First-principles data

Task: estimate the PET-MAD (a learned potential) result for oxygen on a monolayer of Hf on Pt on Pd(111) at +2.2% strain.
Answer: energy of adsorption of oxygen at 1/4 ML surface coverage -6.15 eV, differential O chemisorption energy (1/4 → 1/2 ML) -5.62 eV, O adsorption energy (θ = 1/2 → 1 ML) -5.68 eV and surface-normal vibrational wavenumber of O at 1/4 ML 564 1/cm